DFT (r2SCAN) run on hexagonal CoSiZn2 [P63/mmc] finished: mean interband ε2 from 800 to 2500 nm = 14
DFT (r2SCAN) run on tetragonal CoInSc2 [P4/mmm] finished: mean interband ε2 from 800 to 2500 nm = 20
DFT (r2SCAN) run on orthorhombic AgAu3Si [Amm2] finished: mean interband ε2 from 800 to 2500 nm = 57
DFT (r2SCAN) run on orthorhombic CaCuGe3La [Fmmm] finished: mean interband ε2 from 800 to 2500 nm = 17
DFT (r2SCAN) run on Zr3Co2Rh [P4/mmm] finished: mean interband ε2 from 800 to 2500 nm = 31
DFT (r2SCAN) run on tetragonal B2CRh2Tb [I4/mmm] finished: mean interband ε2 from 800 to 2500 nm = 23
DFT (r2SCAN) run on tetragonal HoMn12 [I-4m2] finished: mean interband ε2 from 800 to 2500 nm = 34
DFT (r2SCAN) run on tetragonal Cu3Zr2 [P4/nmm] finished: mean interband ε2 from 800 to 2500 nm = 30
DFT (r2SCAN) run on tetragonal Ga2LaRh2 [P4/nmm] finished: mean interband ε2 from 800 to 2500 nm = 40
r2SCAN+rVV10 run on tetragonal Te2Y [P4/nmm] finished: mean interband ε2 from 800 to 2500 nm = 1.9
DFT (r2SCAN) run on hexagonal BGaTa2 [P63/mmc] finished: mean interband ε2 from 800 to 2500 nm = 24
DFT (r2SCAN) run on ZrRuAl5 [P4/mmm] finished: mean interband ε2 from 800 to 2500 nm = 17
DFT (r2SCAN) run on orthorhombic AuCu5Zn2 [Pbam] finished: mean interband ε2 from 800 to 2500 nm = 25
DFT (r2SCAN) run on HfPdAu [Cmmm] finished: mean interband ε2 from 800 to 2500 nm = 15
DFT (r2SCAN) run on U2OsAl3 [P63/mmc] finished: mean interband ε2 from 800 to 2500 nm = 35
DFT (r2SCAN) run on Ti3GaB4 [Pmmm] finished: mean interband ε2 from 800 to 2500 nm = 35
DFT (r2SCAN) run on tetragonal FeMn [P4/mmm] finished: mean interband ε2 from 800 to 2500 nm = 28
DFT (r2SCAN) run on tetragonal Ge2NbZr2 [P4/mbm] finished: mean interband ε2 from 800 to 2500 nm = 31
DFT (r2SCAN) run on Ni5PdAl6 [Cmmm] finished: mean interband ε2 from 800 to 2500 nm = 4.3
DFT (r2SCAN) run on monoclinic B4Co3Ni [Pm] finished: mean interband ε2 from 800 to 2500 nm = 31
DFT (r2SCAN) run on hexagonal NiTe2Y3Zr3 [P-62m] finished: mean interband ε2 from 800 to 2500 nm = 27
DFT (r2SCAN) run on rhombohedral Rh3Sc2Zr2 [R-3m] finished: mean interband ε2 from 800 to 2500 nm = 25
DFT (r2SCAN) run on BaCu6P2 [P4/mmm] finished: mean interband ε2 from 800 to 2500 nm = 13
DFT (r2SCAN) run on orthorhombic AgGe2SiSr2 [Fmmm] finished: mean interband ε2 from 800 to 2500 nm = 14